Simulation summary

orthorhombic YGaAl4 (space group Immm)
functional: r2SCAN
perceptual lightness L*: 87
redness (a*): 1
CIELAB yellow-blue coordinate b*: -3
chroma C*: 3

monoclinic Ca3Mg7Pt4 (space group C2/m)
functional: r2SCAN
hyperbolic bandwidth: 0.00 eV
average interband dielectric loss factor ε″ over the 800–2500 nm band: 44